{"formula": "disilicon dinitride oxide", "case": "N primary knock-on atom (PKA), sinoite phase, lattice parameters c < b < a, knock-on atom bound to 3 Si, supercell of 200 atoms at 0 K, launched in the [0.24 -0.08 -1] direction, 35° from head-on toward a bonded neighbour, Si atom 1.4 Å ahead and 1.0 Å off the launch line", "xc": "r2SCAN molecular dynamics", "remark": "this method missed its lab check in oxides", "threshold displacement energy for any permanent damage [eV]": 19.7, "displacement threshold energy E_d for creating a Frenkel pair of any atom [eV]": 23.7}
{"formula": "bare anatase TiO2(001)", "case": "etch step Cl2(g) → Cl (on 1 O and 1 Ti) + Cl (on 1 Ti), with the surface's Ti-O parted (Cl2 breaking its Cl-Cl bond), 1.28 nm² cell", "xc": "ωB97M-V//r2SCAN+rVV10", "remark": "not checked against measurements; a higher saddle may lie on the way; a lower path may exist; the saddle covers only a later part of the step; the surface is metastable, as it has a lower form", "reaction barrier with respect to the path's starting point [eV]": 0.13, "transition-state energy relative to the separated reactants [eV]": -0.46}
{"formula": "iridium", "sg": "#225", "case": "decohesion at a (111) layer of cadmium atoms substituting for iridium, Cd coverage 3.91 atoms nm⁻² or 1 per 4 primitive 1×1 cells, no net cell charge, cleavage through a 2.22 Å interlayer gap", "xc": "r2SCAN+rVV10 on r2SCAN geometries", "remark": "not checked against measurements", "relaxed W_sep (total for the two surfaces) [J m-2]": 4.95}
{"formula": "amorphous GaZnO_x (Ga/Zn = 5/1)", "case": "Ga atom (bonded to 5 O; 3.96 Å from the defect) at interstitial H (charge +1; as a hydroxyl; nearest metals Ga at 2.4 Å, Ga at 2.5 Å, Ga at 2.7 Å, Ga at 3.1 Å and Ga at 3.4 Å)", "xc": "r2SCAN", "remark": "not checked against measurements; a learned potential made the glass; includes a lasting rearrangement of the glass; without the cell's charged background, about 0.2 eV higher per unit of positive charge; with the core hole its sign may differ", "initial-state ΔBE(Ga 1s) vs. the Ga mean in the defect-free film [eV]": 0.05, "Ga 1s binding energy shift in the initial-state approximation, relative to the same atom without the defect [eV]": -0.13}
{"formula": "Si(111)-H (one H per top Si atom) with Cl substituted for H at 5.2 nm⁻²", "case": "one impact of a neutral 25 eV Ar atom, normal incidence, impact parameter 1.16 Å to Cl (2.0 Å above the top) and 1.16 Å to Si (0.1 Å below the top), slab at 0 K", "xc": "RPBE molecular dynamics", "remark": "not checked against measurements; one trajectory, not a mean", "Ar projectile depth at deepest penetration (from the topmost host atom, positive downward) [Å]": -0.94, "maximum kinetic energy of any recoiling slab atom [eV]": 8.02}
{"formula": "non-crystalline HfO2 carrying 6.7 OH per nm² of surface", "case": "O atom (in C9H21O3Ti; bonded to C and Ti; accepting an H bond from O; one of 2 alike) of the adsorbed product of the step O-H* + Ti(OiPr)4 → O-Ti(OiPr)3* + iPrOH, adsorbed at an areal density of 0.84/nm²", "xc": "r2SCAN on r2SCAN+rVV10 geometries", "remark": "one small patch, and a learned potential made the glass; the product may have lower forms", "Bader effective charge of oxygen in the ground state [e]": -1.19, "Bader charge of O with the core hole (hole charge included) [e]": -0.72, "Bader electrons gained by the adsorbate upon core-hole creation (overestimates the charge transfer)": 0.20, "range of initial-state O 1s core-level shifts among like atoms (max − min) [eV]": 0.13}
{"formula": "AlI3 on the Al/Ni-terminated (110) surface of NiAl at an initial PF3 coverage of 3.2 nm⁻²", "case": "periodic surface cell of 0.94 square nanometres", "xc": "RPBE//rev-vdW-DF2", "remark": "the same calculation in rev-vdW-DF2 missed its lab check on clean surfaces; it may split as it lands", "binding energy to the surface (negative if bound) [eV]": 0.80, "change in E_ads with respect to the pristine surface (positive = less strongly bound) [eV]": 1.63}
{"formula": "diffusion of the Si vacancy along the coincidence interface of tetragonal WSi2(110) with Ta-terminated WC-type TaN(0001)", "case": "4:9 heterointerface supercell, azimuthal angle 0.2°, misfit strain of 3.1% and 2.3% accommodated in TaN", "xc": "PBEsol", "remark": "the same calculation in r2SCAN missed its lab check; an idealized interface", "defect segregation energy, E_seg, from the WSi2 bulk to the boundary (negative for attraction) [eV]": -0.85}
{"formula": "fluorinated α-Al2O3(0001), with 15.3 bridging F per nm²", "case": "recoil ejection of F from the surface, kick 25° from the outward normal at a random open azimuth to the F atom, which has 2 F-Al bonds to the surface and is outermost, 1.37 nm² cell at 0 K, one trajectory after a recoil of 9.549 eV", "xc": "r2SCAN molecular dynamics", "spin moment inside the atomic spheres of the fluorine at 67.68 fs [Bohr magnetons]": 0.47}
{"formula": "YAG (YAG)", "sg": "#230", "case": "Pd interstitial", "xc": "r2SCAN with HSE06 band edges", "remark": "a lower state may be missing; a further charge may be stable", "lowest value of q among the stable charge states [e]": 0.00}
{"formula": "initially bare rutile GeO2(110), after replacing 0.9 O per nm² by 2 F each", "case": "1.07 nm² cell", "xc": "r2SCAN+rVV10", "remark": "sensitive to the slab's thickness", "VBM of the upper half of the slab vs. vacuum [eV]": -8.51, "E_CBM − E_vac for the slab's top half [eV]": -6.17}
{"formula": "O_N substitutional defect at the (10-11) twin boundary in WC-type TaN", "case": "A = 0.90 nm² per solute", "xc": "r2SCAN", "remark": "not checked against measurements", "E_seg at the most stable segregation site, relative to a substitutional site in bulk TaN (negative if bound) [eV]": -0.68}